At the GGA-PBEsol level, the neutral fluorine self-interstitial (F_{i}) in cubic RhKRbF6 (F-43m, cubic) (36-atom supercell) (remark: doubtful) shows a D(E) averaged from about 0.4 eV below to about 0.4 eV above EF of 0.465 states/eV per atom and a spin polarization near the Fermi level of -75.05 %.